The neutral Al vacancy ($\mathrm{V_{Al}}$) in ThAl$_{3}$ in P6$_{3}$/mmc (24-atom cell) was studied in r2SCAN+SOC, where its density of states N(E) averaged over approximately E$_{F}$ ± 0.4 eV equals 0.413 states/eV per atom. Nb-site Bi ($\mathrm{Bi_{Nb}}$) (next to 2 S and 4 Se) in NbSSe in Pm (12.5% Bi) was studied in vdW-DF-cx, where its density of states N(E) averaged over approximately E$_{F}$ ± 0.4 eV equals 0.510 states/eV per atom. Sr5Sb3O12 in P-1 was studied in LDA, where its density of states N(E) averaged over approximately E$_{F}$ ± 0.4 eV equals 0.097 states/eV per atom. CoNiSi4 in C2/m was studied in r2SCAN+rVV10, where its density of states N(E) averaged over approximately E$_{F}$ ± 0.4 eV equals 0.167 states/eV per atom. Sc substituting for Ti in FeB-type TiSi in Pnma (25% Sc) was studied in r²SCAN, where its density of states N(E) averaged over approximately E$_{F}$ ± 0.4 eV equals 0.462 states/eV per atom. Within rev-vdW-DF2, Al-site Pb ($\mathrm{Pb_{Al}}$) in InAlTe$_{3}$ in R-3 (1 in 6) is found to have a density of states N(E) averaged over approximately E$_{F}$ ± 0.4 eV of 0.191 states/eV per atom. Ti$_{4}$TaNbMoAl$_{9}$ in Pmmm was studied in LDA, where its density of states N(E) averaged over approximately E$_{F}$ ± 0.4 eV equals 0.621 states/eV per atom and its energy of mixing ΔE$_{mix}$ (reference states: Ti$_{4}$TaNb$_{2}$Al$_{9}$ and Ti$_{4}$TaMo$_{2}$Al$_{9}$, both in space group Pmmm) equals -10.16 meV atom⁻¹. YAuSn in P6$_{3}$mc was studied in r²SCAN, where its density of states N(E) averaged over approximately E$_{F}$ ± 0.4 eV equals 0.210 states/eV per atom. Pb$_{2}$NbTiO$_{6}$ in Pmm2 was studied in GGA-PBE, where its density of states N(E) averaged over approximately E$_{F}$ ± 0.4 eV equals 0.245 states/eV per atom. Neutral interstitial H ($\mathrm{H_{i}}$) in Mo$_{3}$B$_{2}$ in P4/mbm (30-atom cell) was studied in r²SCAN, where its density of states N(E) averaged over approximately E$_{F}$ ± 0.4 eV equals 0.484 states/eV per atom. Within GGA-PBE, WAlBi in I4mm is found to have a density of states N(E) averaged over approximately E$_{F}$ ± 0.4 eV of 0.340 states/eV per atom. Ge-site Sn ($\mathrm{Sn_{Ge}}$) in CaPd$_{2}$Ge$_{2}$ in I4/mmm (1 in 10) was studied in GGA-PBE, where its density of states N(E) averaged over approximately E$_{F}$ ± 0.4 eV equals 0.482 states/eV per atom. Hf-site Zr ($\mathrm{Zr_{Hf}}$) (next to 3 C and 3 N) in Hf$_{2}$CN in R-3m (25% Zr) was studied in LAK, where its density of states N(E) averaged over approximately E$_{F}$ ± 0.4 eV equals 0.218 states/eV per atom. SnGe$_{6}$C in P3m1 was studied in GFN1-xTB (tight binding), where its density of states N(E) averaged over approximately E$_{F}$ ± 0.4 eV equals 0.187 states/eV per atom. Zr substituting for Hf in HfTiSi4 in F222 (1 in 6) was studied in GGA-PBEsol, where its density of states N(E) averaged over approximately E$_{F}$ ± 0.4 eV equals 0.353 states/eV per atom. The neutral Ge vacancy ($\mathrm{V_{Ge}}$) in Hf$_{3}$Ge$_{2}$ in P4/mbm (30-atom cell) was studied in GGA-PBEsol, where its density of states N(E) averaged over approximately E$_{F}$ ± 0.4 eV equals 0.711 states/eV per atom.